DFT results

With transition-state theory on r2SCAN+rVV10, we obtain for (tert-butylimido)tris(dimethylamido)tantalum adsorbed on a full inhibitor layer of butanethiol (bound by BuSH → C4H9S* + ½ H2; 6.1 per nm²) on clean Cu(111) surface (supercell area 1.48 nm², p_gas = 10 Pa) (remark: not checked against measurements; with estimated vibrations) a log₁₀ of the equilibrium fractional surface coverage of the undissociated molecule at 250 °C, reactions excluded of -11.4. Calculations on bis(acetylacetonato)dicarbonylruthenium adsorbed on a full inhibitor layer of butanethiol (bound by BuSH → C4H9S* + ½ H2; 5.6 per nm²) on clean TiN(100) (supercell area 1.78 nm², p_gas = 10 Pa) with transition-state theory on rev-vdW-DF2//r2SCAN+rVV10 (remark: not checked against measurements; the reference layer relaxed to a lower form; with estimated vibrations) yield a log₁₀ of the equilibrium fractional surface coverage of the undissociated molecule at 250 °C, reactions excluded of -11.8. Calculations on bis(hexafluoroacetylacetonato)copper adsorbed on amorphous SiO2 with 4.1 OH per nm² (2.90 nm² cell, gas at 10 Pa) with transition-state theory on optB88-vdW//r2SCAN+rVV10 (remark: not checked against measurements; one patch of a glass that a learned potential made; the slab has a lower form) yield a log₁₀ of the equilibrium fractional surface coverage of the undissociated molecule at 250 °C, reactions excluded of -0.5. With transition-state theory on r2SCAN+rVV10, we obtain for trichloro(cyclopentadienyl)hafnium adsorbed on distorted cubic TaN(100), bare (supercell area 1.54 nm², p_gas = 10 Pa) (remark: not checked against measurements; a structure isn't fully relaxed; its electronic state is in doubt; the ideal slab's distortion is peculiar to this cell) a log₁₀ of the equilibrium fractional surface coverage of the undissociated molecule at 250 °C, reactions excluded of 0.0. Calculations on tetrakis(dimethylamido)hafnium adsorbed on a full inhibitor layer of pinacolborane (bound by HBpin → BC6H12O2* + ½ H2; 2.7 per nm²) on clean W(110) surface (supercell area 1.48 nm², p_gas = 10 Pa) with transition-state theory on optB88-vdW//r2SCAN+rVV10 (remark: not checked against measurements; with estimated vibrations) yield a log₁₀ of the equilibrium fractional surface coverage of the undissociated molecule at 250 °C, reactions excluded of -6.7. Calculations on MoO2Cl2 adsorbed on a full inhibitor layer of tris(dimethylamino)(methyl)silane (bound by SiMe(NMe2)3 → SiC5H15N2* + C2H6N*; 1.3 per nm²), less one molecule per cell, on clean Mo(110) surface (supercell area 1.54 nm², p_gas = 10 Pa) with transition-state theory on rev-vdW-DF2//r2SCAN+rVV10 (remark: not checked against measurements; with estimated vibrations) yield a log₁₀ of the equilibrium fractional surface coverage of the undissociated molecule at 400 °C, reactions excluded of 0.0. With transition-state theory on ωB97M-V//r2SCAN+rVV10, we obtain for tetrakis(dimethylamido)hafnium adsorbed on a-HfO2 surface covered with fluorine at 6.7 atoms/nm² (supercell area 1.19 nm², p_gas = 10 Pa) (remark: not checked against measurements; one patch of a glass that a learned potential made; the slab has a lower form) a log₁₀ of the equilibrium fractional surface coverage of the undissociated molecule at 250 °C, reactions excluded of 0.0. Calculations on bis(cyclopentadienyl)cobalt adsorbed on a full inhibitor layer of butanethiol (bound by BuSH → C4H9S* + ½ H2; 6.1 per nm²), less one molecule per cell, on clean Co(0001) surface (supercell area 1.47 nm², p_gas = 10 Pa) with transition-state theory on r2SCAN+rVV10 (remark: not checked against measurements; with estimated vibrations) yield a log₁₀ of the equilibrium fractional surface coverage of the undissociated molecule at 250 °C, reactions excluded of -8.2. With transition-state theory on HSE06-D3(BJ)//r2SCAN+rVV10, we obtain for MoO2Cl2 adsorbed on a full inhibitor layer of pyridine (bound by pyridine → C5H4N* + H*; 2.0 per nm²) on OH-terminated a-MoO3 (4.1 OH/nm²) as a model for molybdenum native oxide (supercell area 1.46 nm², p_gas = 10 Pa) (remark: not checked against measurements; a structure isn't fully relaxed; its electronic state is in doubt; one patch of a glass that a learned potential made; with estimated vibrations) a log₁₀ of the equilibrium fractional surface coverage of the undissociated molecule at 400 °C, reactions excluded of -2.4. With transition-state theory on rev-vdW-DF2//r2SCAN+rVV10, we obtain for bis(acetylacetonato)dicarbonylruthenium adsorbed on a-Al2O3 with an OH site density of 7.2 sites/nm² (supercell area 2.22 nm², p_gas = 10 Pa) (remark: not checked against measurements; one patch of a glass that a learned potential made; the slab has a lower form) a log₁₀ of the equilibrium fractional surface coverage of the undissociated molecule at 250 °C, reactions excluded of -5.3. With transition-state theory on rev-vdW-DF2//r2SCAN+rVV10, we obtain for bis(ethylcyclopentadienyl)ruthenium adsorbed on a full inhibitor layer of aniline (bound by aniline + OH* → C6H6N* + H2O; 4.9 per nm²) on OH-terminated wurtzite ZnO(0001) with a bridging hydroxyl density of 5.6 nm⁻² (supercell area 1.44 nm², p_gas = 10 Pa) (remark: not checked against measurements; the polar slab has an unscreened field; with estimated vibrations) a log₁₀ of the equilibrium fractional surface coverage of the undissociated molecule at 250 °C, reactions excluded of -8.6. Calculations on H2 adsorbed on a full inhibitor layer of butylphosphonic acid (bound by BuPO3H2 → PC4H10O3* + H*; 3.8 per nm²) on pristine C54-TiSi2(001) (supercell area 1.57 nm², p_gas = 10 Pa) with transition-state theory on optB88-vdW//r2SCAN+rVV10 (remark: r2SCAN+rVV10 missed its lab check on layers' densities and losses; may be too slow, as its settled product isn't used; the slab has a lower form) yield a log₁₀ of the equilibrium fractional surface coverage of the undissociated molecule at 250 °C, reactions excluded of -8.8.